Calculated properties

1. CuCd2GaTe4 in I-42m, (110) surface, ending in CuGaTe2 over Cd2Te2, from the bulk band edges: HSE06 E_vac − E_VBM 5.42 eV
2. CdMgSe2(0 0 1) slab in P-4m2, outermost layer a half-occupied layer of Cd, subsurface Se, from the bulk band edges: r2SCAN+rVV10 E_vac − E_VBM 6.10 eV
3. SrLaAuTe2S in Cmcm, (011) surface, ending in Au (out of AuTe) over Te (out of AuTe) and S, from the bulk band edges: r2SCAN+rVV10 E_vac − E_VBM 5.36 eV
4. Cd2Ba5Sb4O2(0 0 1) slab in C2/m, outermost layer Cd, subsurface Sb, from the bulk band edges: HSE06 E_vac − E_VBM 3.95 eV
5. LiZr2As3O12(10-14) slab in R-3c, outermost layer O, subsurface ZrO, from the bulk band edges: HSE06 E_vac − E_VBM 8.04 eV
6. Sr7Zr(BO3)6 in R-3, (10-11) surface, ending in BO over O, from the bulk band edges: HSE06 E_vac − E_VBM 7.35 eV
7. C4H7N8NaO3(0 0 1) slab in P-1, outermost layer O, subsurface NaH, from the bulk band edges: HSE06 E_vac − E_VBM 7.27 eV
8. tantalum(V) oxide(1 1 0) slab in Pbam, outermost layer O, subsurface O and Ta, from the bulk band edges: HSE06 E_vac − E_VBM 8.40 eV
9. V2MgAg2BaO8(0001) slab in P-3, outermost layer a half-occupied layer of Ba, subsurface O, from the bulk band edges: HSE06 E_vac − E_VBM 5.94 eV
10. BaMgMnF7 in P21/c, (010) surface, ending in 2 F over BaF, from the bulk band edges: r2SCAN+U E_vac − E_VBM 6.20 eV
11. VCu3TeS3(10-11) slab in R3m, outermost layer a half-occupied layer of Cu, subsurface 2 S, from the bulk band edges: HSE06 E_vac − E_VBM 4.84 eV
12. CdCu2GeSe2S2(1 1 1) slab in Fmm2, outermost layer a half-occupied layer of Cd, subsurface S, from the bulk band edges: HSE06 E_vac − E_VBM 5.82 eV
13. Sb3O4Cl(2 1 0) slab in P2/c, outermost layer SbOCl, subsurface Sb, from the bulk band edges: HSE06 E_vac − E_VBM 6.69 eV
14. half-Heusler SnPtTi(1 0 0) slab in F-43m, outermost layer a half-occupied layer of Pt, subsurface TiSn, from the bulk band edges: r2SCAN E_vac − E_VBM 4.71 eV
15. MgCs2Cl4(1 0 0) slab in Pnma, outermost layer Cs, subsurface 2 Cl, Cl, Mg and Cs, from the bulk band edges: HSE06 E_vac − E_VBM 7.85 eV
16. potassium hexafluoroiridate(V) in R-3, (11-20)-oriented surface, outermost layer F, subsurface F, F and KIr, from the bulk band edges: r2SCAN E_vac − E_VBM 7.49 eV
17. Ta2NbO7F in Cmmm, (100) surface, ending in 2 O over Ta2NbO3F, from the bulk band edges: r2SCAN E_vac − E_VBM 7.60 eV
18. Ta6Mg3O11(01-11) slab in P-3m1, outermost layer Mg, subsurface Ta, from the bulk band edges: r2SCAN E_vac − E_VBM 2.20 eV
19. CuLa3O6(0 1 2) slab in P2/m, outermost layer O, subsurface O and LaO, from the bulk band edges: HSE06 E_vac − E_VBM 6.51 eV
20. SrNi2As2O8(0001) slab in R-3, outermost layer a half-occupied layer of Sr, subsurface O, from the bulk band edges: HSE06 E_vac − E_VBM 6.55 eV
21. CaSc2O4 in Pnma, (001) surface, ending in O over O and Ca, from the bulk band edges: HSE06 E_vac − E_VBM 6.82 eV
22. Be3ZnKF9(11-20) slab in P-6c2, outermost layer a half-occupied layer of Be2F4, subsurface F, from the bulk band edges: HSE06 E_vac − E_VBM 10.86 eV
23. Cu4Y4K2Se9(0 0 1) slab in C2/m, outermost layer Se, subsurface KCu, from the bulk band edges: HSE06 E_vac − E_VBM 4.74 eV
24. Ruddlesden-Popper Fe2Sr3O6(1 0 3) slab in I4/mmm, outermost layer Sr, subsurface 2 O, from the bulk band edges: r2SCAN+U E_vac − E_VBM 3.41 eV
25. Mg2Al2Se5 in P-3m1, (0001) surface, ending in Se over Al, from the bulk band edges: r2SCAN+rVV10 E_vac − E_VBM 5.18 eV
26. Gd2NiO4 in I4/mmm, (101) surface, ending in O over Gd, from the bulk band edges: HSE06 E_vac − E_VBM 4.46 eV
27. strontium tellurite(1 0 -1) slab in P2_1/c, outermost layer O, subsurface O and O, from the bulk band edges: HSE06 E_vac − E_VBM 7.05 eV
28. ZnGd2O4(3 1 1) slab in C2/m, outermost layer Gd2ZnO, subsurface 3 O, from the bulk band edges: HSE06 E_vac − E_VBM 5.78 eV
29. Ge5Si11(0 1 0) slab in P1, outermost layer Si, subsurface Ge, Si, Si and Ge, from the bulk band edges: HSE06 E_vac − E_VBM 4.72 eV
30. lanthanum indate(21-30) slab in P6_3cm, outermost layer a half-occupied layer of O, subsurface 0.5 In (out of LaInO), a half-occupied layer of O, LaIn0.5O2 (out of LaInO3) and LaInO3, from the bulk band edges: r2SCAN E_vac − E_VBM 5.74 eV
31. Ba5Bi2O11(0 0 1) slab in C2, outermost layer a half-occupied layer of O, subsurface Ba, O and O, from the bulk band edges: HSE06 E_vac − E_VBM 3.98 eV
32. scheelite scandium vanadate(1 0 1) slab, outermost layer O, subsurface O, V and O, from the bulk band edges: r2SCAN E_vac − E_VBM 9.46 eV